Computed values

GaN(10-10) surface with every topmost Ga capped by one NH2 and every topmost N by one H, surface Ga atom (bonded to 3 N, and to N of the adsorbate; 1.8 Å below the adsorbate-free surface's top heavy atom) beside the adsorbed product of the step NH2* + N2H4 → NHNH2* + NH3, coverage 1.01 per nm² | r2SCAN on r2SCAN+rVV10 geometries (remark: the product may have lower forms) | ground-state Bader charge of Ga: 1.64 e | Bader charge on Ga in the core-hole state, including the charge of the hole: 1.97 e